Computed values

compound; theory; result
protonolysis reaction Ti(CH3)Cl3 + HN(CH3)2 → Ti(N(CH3)2)(CH3)Cl2 + HCl in the gas phase; ωB97X-D3(BJ); "Ti-Cl distance (reacting bond in the first reactant) 2.17 Å; Ti-Cl Mayer bond order (reacting bond in the first reactant) 1.15; Hirshfeld charge on the Ti in the first reactant 0.45 e; H-N distance (reacting bond in the second reactant) 1.01 Å; H-N Mayer bond order (reacting bond in the second reactant) 0.98"
gas-phase ligand-transfer reaction leading from Ti(CH3)Cl3 + Al(N(CH3)2)3 to Ti(N(CH3)2)(CH3)Cl2 + Al(N(CH3)2)2Cl; ωB97X-D3(BJ); "Ti-Cl distance (reacting bond in the first reactant) 2.17 Å; Ti-Cl Mayer bond order (reacting bond in the first reactant) 1.15; Hirshfeld charge on the Ti in the first reactant 0.45 e; Al-N distance (reacting bond in the second reactant) 1.78 Å; Al-N Mayer bond order (reacting bond in the second reactant) 1.11; Hirshfeld charge on the Al in the second reactant 0.58 e"